{"formula": "NF3 adsorbed on Si(111), with one H on each top Si atom", "case": "coverage 0.87 per nm², intact", "xc": "r²SCAN+rVV10", "remark": "at best metastable, as a reacted form is lower in r2SCAN+rVV10", "shortest nonbonded distance from adsorbate N to surface H [Å]": 2.74, "largest change in F-N bond length on adsorption [Å]": 0.001}
{"formula": "trimethyl(pyrrolidino)silane adsorbed on Si0.5Ge0.5(100)-(2×1), with one H on each dimer atom", "case": "adsorbed as the whole molecule, 0.82 per square nanometre", "xc": "r²SCAN+rVV10", "remark": "one random arrangement of the alloy", "shortest nonbonded distance from adsorbate N to surface H [Å]": 2.30}